{"compound": "MgBeSe2(102) surface", "space_group": "I-42d, tetragonal", "method": "r²SCAN+rVV10", "ionization potential [eV]": 6.3}
{"compound": "ZnB12C2", "space_group": "Imma", "system": "(101) surface", "method": "DFT-r2SCAN", "ionization potential [eV]": 4.9}
{"compound": "TlGeTe2(110) surface", "space_group": "P2_1/c, monoclinic", "method": "r²SCAN+rVV10", "ionization potential [eV]": 4.5}
{"compound": "WN2", "space_group": "Fd-3m", "system": "(100) surface", "method": "DFT-r2SCAN", "ionization potential [eV]": 6.2}
{"compound": "NaIO3", "space_group": "Pnma", "system": "(110) surface", "method": "DFT-r2SCAN", "ionization potential [eV]": 6.6}
{"compound": "PtWO4(001) surface", "space_group": "Pnma, orthorhombic", "method": "r²SCAN+U", "ionization potential [eV]": 6.3}
{"compound": "SrPtH3(001) surface", "space_group": "C2/c, monoclinic", "method": "r²SCAN+rVV10", "ionization potential [eV]": 4.5}
{"compound": "SrMg2N2", "space_group": "P-3m1", "system": "(01-11) surface", "method": "DFT-r2SCAN", "ionization potential [eV]": 3.0}
{"compound": "Pm2Si2O7(10-1) surface", "space_group": "P2_1/c, monoclinic", "method": "DFT-r2SCAN", "remark": "4f levels left out", "ionization potential [eV]": 5.8}
{"compound": "MnTiGeO5(110) surface", "space_group": "P-1, triclinic", "method": "r²SCAN+U", "ionization potential [eV]": 6.6}
{"compound": "K3GaO3(0001) surface", "space_group": "P6_3/m, hexagonal", "method": "DFT-r2SCAN", "ionization potential [eV]": 4.5}
{"compound": "ordered In0.25Al0.75P(010) surface", "space_group": "Pmn2_1, orthorhombic", "method": "DFT-r2SCAN", "ionization potential [eV]": 5.8}
{"compound": "orthorhombic distrontium silicide(001) surface", "method": "DFT-r2SCAN", "ionization potential [eV]": 2.5}
{"compound": "V5S8 (pentavanadium octasulfide)", "space_group": "C2/m, monoclinic", "system": "(11-1) face", "method": "DFT-r2SCAN", "ionization potential [eV]": 5.5}
{"compound": "MgSe", "space_group": "P63/mmc", "system": "(10-10) surface", "method": "r²SCAN+rVV10", "ionization potential [eV]": 5.7}
{"compound": "Rh2O3(II)-type indium oxide(100) surface", "method": "DFT-r2SCAN", "ionization potential [eV]": 6.0, "expt.": "In2O3 (Ia-3): ionisation energy = 8.15 eV"}
{"compound": "Mg2SeS", "space_group": "I-42d", "system": "(110) surface", "method": "DFT-r2SCAN", "ionization potential [eV]": 6.5}
{"compound": "BeGeF6(01-12) surface", "space_group": "R-3, rhombohedral", "method": "DFT-r2SCAN", "ionization potential [eV]": 10.9}
{"compound": "KSbS2", "space_group": "C2/c", "system": "(102) surface", "method": "r²SCAN+rVV10", "ionization potential [eV]": 4.5}
{"compound": "BiRhTe(100) surface", "space_group": "P2_13, cubic", "method": "r²SCAN+rVV10", "ionization potential [eV]": 4.7}
{"compound": "Si3C2S2", "space_group": "P-4m2", "system": "(001) surface", "method": "r²SCAN+rVV10", "ionization potential [eV]": 5.2}
{"compound": "MnGeO4(011) surface", "space_group": "P2_1/c, monoclinic", "method": "DFT-r2SCAN", "ionization potential [eV]": 7.7}
{"compound": "BaSnF6 (barium hexafluorostannate)", "space_group": "R-3, rhombohedral", "system": "(11-20) face", "method": "DFT-r2SCAN", "ionization potential [eV]": 9.7}
{"compound": "CaAs2O6(10-12) surface", "space_group": "P6_3/mcm, hexagonal", "method": "DFT-r2SCAN", "ionization potential [eV]": 7.5}